First-principles data

DFT-PBEsol run on rhombohedral BaAl2ZrO6 [R-3, No. 148] finished: n(193 nm) = 2.105, k (193 nm) = 0.550, direction-averaged n(0) = 1.842, optical birefringence (extraordinary minus ordinary) = -0.093